Task: estimate the r²SCAN+rVV10 result for CoPtSe4 (C2/m).
Answer: wavelength (dip in reflectance) 650 nm and reflectance (dip in reflectance) 46 %